Computed values

At the r2SCAN+rVV10 level, Nb2PtSe2S4 (space group C2/m, monoclinic) shows a mean on site force constant (Pt) of 232 N/m, a mean on site force constant (Nb) of 276 N/m, a mean on site force constant (Se) of 135 N/m and a mean on site force constant (S) of 170 N/m.